Calculated properties

FeB-type hafnium monosilicide, partner: Al(001), face: (1 0 1)
functional: r2SCAN meta-GGA
work of adhesion Wad on Al(001) (r2SCAN): 2.74 J m-2
wetting ratio with the aluminum (001) surface calculated using the r²SCAN meta-GGA: 1.27